Formula, Symmetry, Theory, Density of states within about 0.4 eV of the Fermi level [states/eV per atom]
AlZn₂Cu, I4/mmm, PBEsol, 0.333